Bi substituted at the Zr position in non-crystalline Ru$_{50}$Zr$_{50}$, mean over sites
functional: PBEsol on r²SCAN geometries
remark: the same calculation in r2SCAN missed its lab check; a learned potential made the glass; only 1 site gave a value; sites were chosen for an easy hop of the host's atom
vacancy-hop activation energy relative to Zr self-diffusion (migration barrier difference minus binding energy): -0.38 eV

Pd substituted at the Zr position in non-crystalline Zr$_{41}$Si$_{11}$N$_{48}$, mean over sites
functional: RPBE on r²SCAN geometries
remark: not checked against measurements; a learned potential made the glass; some hops differ from the host atom's; other atoms move most in some hops; some hops don't start from their lowest state; sites were chosen for an easy hop of the host's atom
vacancy-hop activation energy relative to Zr self-diffusion (migration barrier difference minus binding energy): -1.39 eV